rev-vdW-DF2 gives CH3CHI adsorbed on the Ir(111) surface with 3.1 preadsorbed acetylacetonate ligands per nm² (1.61 nm² cell, acac: acetylacetonate) (remark: this method missed its lab check on clean surfaces; the layer rearranges into a higher form than its reference, and a lower one may exist; the layer has a lower arrangement that the search missed; the search may have missed a lower arrangement of the layer) a formation energy (against CH4(g), HI(g) and H2(g)) of 1.91 eV.

r²SCAN+rVV10 on rescaled PBEsol geometries predicts that the solute Al on the (111) surface of Rh (Fm-3m) (unreconstructed, with the B step (close-packed, with a triangular microfacet), on the vicinal (332) surface with terraces 12.3 Å wide, one Al per 8.0 Å of step, relative to Al in place of a top-layer Rh atom in the terrace's middle) (remark: not checked against measurements; run without spin, though the metal is nearly magnetic) has a site energy (in place of a step-edge Rh atom) of -0.19 eV, a site energy (in place of a top-layer Rh atom at the step's foot) of 0.18 eV, a site energy (attached to the step as an adatom, with the extra Rh atom at the bulk's energy) of 0.32 eV and a site energy (as an adatom on the terrace, with the extra Rh atom at the bulk's energy) of 1.20 eV.

HSE06 on r²SCAN geometries gives an O atom (bonded to 3 Ga; 3.60 Å from the defect) at an O vacancy (charge +2; the missing O was bonded to 2 In and 2 Ga; nearest metals Ga at 2.0 Å, Ga at 2.1 Å, In at 2.4 Å, In at 2.5 Å and Ga at 3.2 Å) in In-Ga-O in the amorphous phase (In:Ga at. ratio 1:1) (remark: such values missed their lab check; a learned potential made the glass) a quadrupole coupling C_Q of ¹⁷O of 6.20 MHz.

transition-state theory on HSE06-D3(BJ)//r²SCAN+rVV10 with a ωB97M-V cluster correction gives the reaction O-SiH2(SiH3)* + NH3 → O-SiH2(NH2)* + SiH4 (co-reactant's ligand exchange; following O-H* + Si3H8 → O-SiH2(SiH3)* + SiH4; the grafted Si is bonded to one O of the surface) on α-cristobalite SiO2(101) with 4.9 single silanols per nm² (1.63 nm² cell) (remark: r2SCAN+rVV10 missed its lab check on barriers; a higher saddle may lie on the way) a log10 of the rate of crossing the barrier in s⁻¹ (from the gas at 1 Torr, per free site, 100 °C) of -10.8, a log10 of the rate of crossing the barrier in s⁻¹ (from the gas at 1 Torr, per free site, 200 °C) of -8.2, a log10 of the rate of crossing the barrier in s⁻¹ (from the gas at 1 Torr, per free site, 300 °C) of -6.4, a log10 of the rate of crossing the barrier in s⁻¹ (from the gas at 1 Torr, per free site, 400 °C) of -5.1, a log10 of the rate constant of crossing the barrier in s⁻¹ (from the adsorbed state, 100 °C) of -9.9 and a log10 of the rate constant of crossing the barrier in s⁻¹ (from the adsorbed state, 200 °C) of -5.3.

r²SCAN+rVV10//rev-vdW-DF2 predicts that the bond scission step AlI3* → AlI2* + I* on the Al/Ir-terminated (110) facet of IrAl at an initial coverage of 7.8 Cl* per nm² (A = 1.02 nm²) (remark: the same calculation in rev-vdW-DF2 missed its lab check on clean surfaces' barriers; the barrier may be too high, as the path starts above the reactants' lowest state; the saddle is mainly another motion than the bond's breaking; it binds differently on the clean surface) has an energy of the transition state less that on the clean surface, both relative to the gas of 3.05 eV.

transition-state theory on r²SCAN+rVV10 predicts that the reaction Sn-O + CH3OH → Sn-OCH3 + H-O of one molecule with one Sn-O bond in a-SnO2 (one site chosen for a low-lying TS, d(Sn–O) = 1.93 Å, ∠Sn–O–Sn = 141°, 5 O on the attacked Sn, 2 Sn on the leaving O) (remark: not checked against measurements; a learned potential made the glass; other bonds change too; may be several orders of magnitude too high; the search is unsure in glasses with a metal; the attacked bond doesn't fully break; no tunnelling or back reaction) has a log10 of the rate constant in s⁻¹ (once the molecule is beside the bond, 25 °C) of 4.8 and a log10 of the rate per bond in s⁻¹ (in equilibrium with the gas at 1 bar, 25 °C) of -20.7.

r²SCAN gives monoclinic (P21/c) ZrO2 with Y on 6.25% of the cation sites and Cl on 3.12% of the anion sites (stress-free, one quasi-random Zr30Y2O62Cl2 cell) (remark: not checked against measurements) a mean optical permittivity of 4.88.

HSE06 gives interstitial O near the interface of amorphous HfO2 on amorphous InGa3Zn2O8 (1.0 Å into the amorphous InGa3Zn2O8 from interface 2, bonded to 1 Hf + 1 In + 2 O at charge +2, bonded to 2 Hf + 1 In at charge -2) (remark: one site in one model; this method missed its lab check; includes rebonding) a vertical level above valence band of amorphous InGa3Zn2O8 (charge +1 to 0) of 2.67 eV, a relaxation energy after the vertical transition (charge +1 to 0) of 1.64 eV and a mass-weighted displacement ΔQ between the charge states (+1/0) of 5.2 amu^½ Å.

LAK on r²SCAN geometries gives an O atom (bonded to 4 Zn; 3.15 Å from the defect) at an O vacancy holding one H (charge +1; as H on metal; the missing O was bonded to 4 Zn; nearest metals Zn at 1.9 Å, Zn at 2.0 Å, Zn at 2.2 Å, Zn at 2.3 Å and Zn at 2.7 Å) in In-Zn-O in the amorphous phase (In:Zn at. ratio 1:5) (remark: such values missed their lab check; a learned potential made the glass) a quadrupole coupling C_Q of ¹⁷O of 2.98 MHz.

r²SCAN+rVV10//rev-vdW-DF2 gives MoO2* → MoO* + O* on Si-terminated tetragonal MoSi2(112) with 16.9 preadsorbed Si atoms/nm² (A = 1.24 nm²) (remark: the same calculation in rev-vdW-DF2 missed its lab check on clean surfaces' barriers; the layer has a lower arrangement that the search missed; the barrier may be far too high, as the path may not begin at the reactant's lowest pose; the saddle has no imaginary mode on a rigid slab; the surface itself rearranges; counts from the reactant's rearranged layer; the clean surface was searched harder than the layer) an energy of the transition state less that on the clean surface, both relative to the gas of -1.15 eV.

r²SCAN predicts that O_i in a-In-Ga-Zn-O (In:Ga:Zn = 5:1:6) (charge -1, with O bonded to Zn at 2.03 Å, In at 2.18 Å) (remark: a learned potential made the glass) has a Bader charge of that O of -0.90 e.

r²SCAN gives interstitial H in amorphous In-Sn-Zn oxide (In:Sn:Zn = 4:1:1) (150-atom sample no. 3, Fermi level at the conduction band minimum, against ½H2) (remark: a learned potential made the glass; not checked against measurements) a formation energy at the most stable site (charge +1) of -1.72 eV and a formation energy at the most stable site (charge -1, counting only the hydride at -1) of 1.31 eV.

LAK on r²SCAN geometries predicts that an O atom (bonded to 1 In, 1 Ga and 1 Zn; 2.48 Å from the defect) at interstitial H (charge +1; as a hydroxyl; nearest metals Zn at 2.3 Å, Zn at 2.5 Å, Zn at 2.8 Å, Ga at 3.1 Å and Zn at 3.1 Å) in amorphous In-Ga-Zn oxide (In:Ga:Zn = 3:1:2) (remark: such values missed their lab check; a learned potential made the glass) has a quadrupole coupling C_Q of ¹⁷O of 4.54 MHz.

DD-RSH-CAM predicts that a substitutional palladium impurity at the gallium site in cubic ordered Ga0.25Al0.75P (P-43m, no. 215) (chemically ordered alloy) has a distance from the Pd atom to its nearest neighbour, P (charge -2) of 2.38 Å and a displacement of the Pd atom from the lattice site (charge -2) of 0.02 Å.

r²SCAN gives an O atom (bonded to 1 In and 2 Ga; to 2 In and 2 Ga without the defect; 3.48 Å from the defect) at interstitial H (charge -1; as a hydroxyl; nearest metals Zn at 2.3 Å, Zn at 2.4 Å, Ga at 2.5 Å, Ga at 2.6 Å and Zn at 2.7 Å) in amorphous In-Ga-Zn-O (In:Ga:Zn = 2:3:1) (remark: such values missed their lab check; a learned potential made the glass; metals trap two of the electrons, and in HSE06 such forms are almost never as stable as charge +1) a quadrupole coupling C_Q of ¹⁷O of 4.56 MHz and a field-gradient asymmetry η of 0.58.

HSE06 on r²SCAN geometries gives a Zn atom (bonded to 3 O and 1 H; to 5 O without the defect; 1.70 Å from the defect) at an O vacancy with one H 2.5 Å away (charge -1; as H on metal; the missing O was bonded to 1 In and 3 Zn; the metals nearest to the vacant site are Zn at 1.5 Å, Zn at 1.7 Å, In at 2.1 Å, Zn at 2.1 Å and Zn at 3.1 Å) in In-Zn-O in the amorphous phase (In:Zn at. ratio 1:3) (remark: such values missed their lab check; a learned potential made the glass; it may ionize in a larger cell; metals trap two of the electrons, and in HSE06 such forms are almost never as stable as charge +1) a quadrupole coupling C_Q of ⁶⁷Zn of -20.3 MHz.